Simulation summary

1. Mg2PtAg [Fm-3m]: GGA-PBEsol (remark: without LO-TO splitting) highest zone-center phonon frequency 286 cm⁻¹
2. LuO (lutetium monoxide) [P63/mmc, no. 194]: LAK calculated band gap 0.0 eV
3. HfTi2AlB [P4/mmm]: PET-OMat-S (machine-learned potential) shear modulus (Hill average) 90.93 GPa, Young's modulus (Hill average) 220.7 GPa, elastic constant C11 274.9 GPa, elastic constant C12 56.68 GPa, elastic constant C13 46.20 GPa, elastic constant C33 307.1 GPa
4. V2Nb [Fd-3m, no. 227]: GGA-PBEsol (remark: without LO-TO splitting) highest zone-center phonon frequency 360 cm⁻¹
5. TaCa2NaO5 [Immm, no. 71]: MACE-MPA-0 (machine-learned potential) lowest optical phonon at the zone centre (negative if imaginary) -97.20 cm⁻¹
6. In4C3 [R-3m]: r2SCAN+D3(BJ)-ATM density of states within about 0.2 eV of the Fermi level 0.024 states/eV per atom
7. SnAg2LaGe [I4mm, no. 107]: r²SCAN lattice constant a 4.454 Å, lattice constant c 11.49 Å, density 7.957 g/cm³, mean distance to the nearest neighbour 2.793 Å
8. Zn2HgSSe2 [Cm, no. 8]: HSE calculated band gap 1.4 eV